compound; case; theory; remark; result
amorphous InGaO_x (In/Ga = 1/1); "O atom (bonded to 2 In and 1 Ga; 3.15 Å from the defect) at an O vacancy (charge +2; the missing O was bonded to 2 In and 1 Ga; nearest metals In at 2.1 Å, In at 2.4 Å, Ga at 2.6 Å, Ga at 3.6 Å and In at 3.7 Å)"; LAK on r2SCAN geometries; "such values missed their lab check; a learned potential made the glass; includes a lasting rearrangement of the glass"; electric quadrupole coupling constant C_Q of the O-17 nucleus 4.99 MHz
amorphous InGaZnO₄ quenched at 270 K/ps; O atom (bonded to 2 In, 1 Ga and 1 Zn at 1.89 to 2.35 Å), quenched sample no. 3, free of defects; LAK on r2SCAN geometries; "such values missed their lab check; a learned potential made the glass; the sign means little, as η is near 1"; electric quadrupole coupling constant C_Q of the O-17 nucleus 2.93 MHz
amorphous InGaO_x (In/Ga = 3/1); O atom (bonded to 3 In at 2.06 to 2.11 Å) (the higher in coupling of 2 such), quenched sample no. 2, free of defects; LAK on r2SCAN geometries; "such values missed their lab check; a learned potential made the glass"; electric quadrupole coupling constant C_Q of the O-17 nucleus 5.14 MHz
amorphous In-Ga-Zn oxide (In:Ga:Zn = 1:4:1); "O atom (bonded to 2 Ga and 1 Zn; 3.70 Å from the defect) at interstitial H (charge +1; as a hydroxyl; nearest metals Ga at 2.5 Å, Zn at 2.5 Å, In at 3.0 Å, Ga at 3.4 Å and In at 3.4 Å)"; HSE06 on r2SCAN geometries; "such values missed their lab check; a learned potential made the glass"; electric quadrupole coupling constant C_Q of the O-17 nucleus 5.14 MHz
amorphous In-Ga-Zn oxide (In:Ga:Zn = 2:3:1); "O atom (bonded to 1 In, 2 Ga and 1 Zn; 3.17 Å from the defect) at interstitial H (charge -1; as a hydroxyl; nearest metals Zn at 2.5 Å, Ga at 2.5 Å, Ga at 2.6 Å, Ga at 2.8 Å and Ga at 3.2 Å)"; HSE06 on r2SCAN geometries; "such values missed their lab check; a learned potential made the glass; metals trap two of the electrons, and in HSE06 such forms are almost never as stable as charge +1"; electric quadrupole coupling constant C_Q of the O-17 nucleus -3.76 MHz
amorphous InZnO_x (In/Zn = 1/1); "O atom (of a hydroxyl; neighbours Zn at 2.08 Å (which has 4 O), Zn at 2.08 Å (4 O), Zn at 2.23 Å (4 O); H at 0.971 Å; 0.97 Å from the defect) at interstitial H (charge +1; as a hydroxyl; nearest metals Zn at 2.5 Å, Zn at 2.6 Å, Zn at 2.6 Å, Zn at 2.7 Å and Zn at 2.7 Å)"; DFT-r2SCAN; "such values missed their lab check; a learned potential made the glass; the structure isn't a minimum in HSE06; includes a lasting rearrangement of the glass"; "electric quadrupole coupling constant C_Q of the O-17 nucleus -5.64 MHz; electric field gradient asymmetry parameter 0.39"
amorphous Ga₂O₃; "O atom (bonded to 3 Ga; 3.24 Å from the defect) at an O vacancy holding one H (charge -1; as H on metal; the missing O was bonded to 3 Ga; nearest metals Ga at 1.7 Å, Ga at 1.9 Å, Ga at 2.2 Å, Ga at 2.7 Å and Ga at 3.2 Å)"; LAK on r2SCAN geometries; "such values missed their lab check; a learned potential made the glass; metals trap two of the electrons, and in HSE06 such forms are almost never as stable as charge +1"; electric quadrupole coupling constant C_Q of the O-17 nucleus 4.60 MHz
amorphous indium gallium zinc oxide with an atomic ratio of In:Ga:Zn = 1:3:2; "O atom (bonded to 1 In and 2 Ga; to 2 Ga without the defect; 2.57 Å from the defect) at an O vacancy holding one H (charge -1; as H on metal; the missing O was bonded to 2 In and 1 Ga; nearest metals In at 1.4 Å, In at 1.8 Å, Ga at 2.3 Å, Zn at 3.4 Å and Zn at 3.4 Å)"; LAK on r2SCAN geometries; "such values missed their lab check; a learned potential made the glass; metals trap two of the electrons, and in HSE06 such forms are almost never as stable as charge +1"; electric quadrupole coupling constant C_Q of the O-17 nucleus 4.10 MHz
amorphous indium gallium zinc oxide with an atomic ratio of In:Ga:Zn = 1:2:1; "O atom (bonded to 2 Ga and 1 Zn; 2.75 Å from the defect) at an O vacancy (charge 0; the missing O was bonded to 1 In, 2 Ga and 1 Zn; nearest metals Ga at 1.6 Å, In at 1.7 Å, Ga at 2.5 Å, Zn at 2.6 Å and In at 3.8 Å)"; HSE06 on r2SCAN geometries; "such values missed their lab check; a learned potential made the glass"; electric quadrupole coupling constant C_Q of the O-17 nucleus 5.06 MHz
amorphous In-Ga-Zn oxide (In:Ga:Zn = 5:1:6); "O atom (bonded to 4 In; 2.48 Å from the defect) at an O vacancy (charge +2; the missing O was bonded to 4 In; nearest metals In at 1.8 Å, In at 2.2 Å, In at 2.2 Å, In at 2.8 Å and In at 3.6 Å)"; DFT-r2SCAN; "such values missed their lab check; a learned potential made the glass; includes a lasting rearrangement of the glass"; "electric quadrupole coupling constant C_Q of the O-17 nucleus 2.99 MHz; electric field gradient asymmetry parameter 0.88"
amorphous InGaO_x (In/Ga = 1/2); "O atom (bonded to 2 In and 1 Ga; to 3 In and 1 Ga without the defect; 3.11 Å from the defect) at interstitial H (charge -1; as a hydroxyl; nearest metals In at 2.6 Å, In at 2.8 Å, Ga at 2.9 Å, Ga at 3.0 Å and Ga at 3.4 Å)"; HSE06 on r2SCAN geometries; "such values missed their lab check; a learned potential made the glass; metals trap two of the electrons, and in HSE06 such forms are almost never as stable as charge +1; the sign means little, as η is near 1"; electric quadrupole coupling constant C_Q of the O-17 nucleus -3.71 MHz
amorphous GaZnO_x (Ga/Zn = 1/2); "O atom (bonded to 1 Ga and 3 Zn; to 1 Ga and 2 Zn without the defect; 3.36 Å from the defect) at interstitial H (charge -1; as a hydroxyl; nearest metals Ga at 2.3 Å, Zn at 2.3 Å, Zn at 2.4 Å, Zn at 2.6 Å and Zn at 2.7 Å)"; HSE06 on r2SCAN geometries; "such values missed their lab check; a learned potential made the glass; metals trap two of the electrons, and in HSE06 such forms are almost never as stable as charge +1; includes a lasting rearrangement of the glass"; electric quadrupole coupling constant C_Q of the O-17 nucleus -4.87 MHz
amorphous indium gallium zinc oxide with an atomic ratio of In:Ga:Zn = 2:1:1; "O atom (bonded to 4 In; 2.78 Å from the defect) at interstitial H (charge +1; as a hydroxyl; nearest metals Zn at 2.5 Å, In at 2.7 Å, In at 2.8 Å, In at 3.2 Å and In at 3.2 Å)"; HSE06 on r2SCAN geometries; "such values missed their lab check; a learned potential made the glass"; electric quadrupole coupling constant C_Q of the O-17 nucleus -2.22 MHz
amorphous In-Ga-Zn oxide (In:Ga:Zn = 4:1:1); O atom (bonded to 2 In and 1 Ga at 1.85 to 2.17 Å), defect-free, quenched sample 4; LAK on r2SCAN geometries; "such values missed their lab check; a learned potential made the glass"; electric quadrupole coupling constant C_Q of the O-17 nucleus 4.83 MHz
amorphous indium gallium zinc oxide with an atomic ratio of In:Ga:Zn = 3:1:2; "O atom (bonded to 3 In; 3.59 Å from the defect) at interstitial H (charge -1; as a hydroxyl; nearest metals In at 2.3 Å, In at 2.4 Å, In at 2.4 Å, In at 2.8 Å and In at 2.9 Å)"; HSE06 on r2SCAN geometries; "such values missed their lab check; a learned potential made the glass; it may ionize in a larger cell; metals trap two of the electrons, and in HSE06 such forms are almost never as stable as charge +1"; electric quadrupole coupling constant C_Q of the O-17 nucleus 5.66 MHz
amorphous indium gallium zinc oxide with an atomic ratio of In:Ga:Zn = 3:1:1; O atom (bonded to 1 In, 1 Ga and 1 Zn at 1.80 to 2.17 Å), quenched sample no. 4, free of defects; HSE06 on r2SCAN geometries; "such values missed their lab check; a learned potential made the glass"; electric quadrupole coupling constant C_Q of the O-17 nucleus 4.95 MHz
amorphous indium gallium zinc oxide with an atomic ratio of In:Ga:Zn = 5:1:3; "O atom (bonded to 2 In and 2 Zn; to 2 In and 1 Zn without the defect; 3.08 Å from the defect) at interstitial H (charge +1; as a hydroxyl; nearest metals Zn at 2.6 Å, In at 2.8 Å, Zn at 2.8 Å, In at 2.9 Å and Ga at 3.0 Å)"; DFT-r2SCAN; "such values missed their lab check; a learned potential made the glass; includes a lasting rearrangement of the glass"; "electric quadrupole coupling constant C_Q of the O-17 nucleus -3.21 MHz; electric field gradient asymmetry parameter 0.86"
amorphous InZnO_x (In/Zn = 1/5); "O atom (bonded to 4 Zn; 3.04 Å from the defect) at interstitial H (charge -1; as a hydroxyl; nearest metals In at 2.3 Å, Zn at 2.4 Å, Zn at 2.5 Å, Zn at 2.5 Å and Zn at 2.6 Å)"; DFT-r2SCAN; "such values missed their lab check; a learned potential made the glass; metals trap two of the electrons, and in HSE06 such forms are almost never as stable as charge +1"; "electric quadrupole coupling constant C_Q of the O-17 nucleus -2.66 MHz; electric field gradient asymmetry parameter 0.76"
amorphous InZnO_x (In/Zn = 1/3); "O atom (bonded to 3 Zn; 3.33 Å from the defect) at an O vacancy (charge +2; the missing O was bonded to 4 Zn; nearest metals Zn at 2.4 Å, Zn at 2.5 Å, Zn at 2.5 Å, Zn at 2.6 Å and Zn at 2.8 Å)"; LAK on r2SCAN geometries; "such values missed their lab check; a learned potential made the glass"; electric quadrupole coupling constant C_Q of the O-17 nucleus 4.24 MHz
amorphous indium gallium zinc oxide with an atomic ratio of In:Ga:Zn = 10:1:1; O atom (bonded to 3 In and 1 Zn at 1.98 to 2.39 Å), quenched sample no. 1, free of defects; HSE06 on r2SCAN geometries; "such values missed their lab check; a learned potential made the glass"; electric quadrupole coupling constant C_Q of the O-17 nucleus -2.17 MHz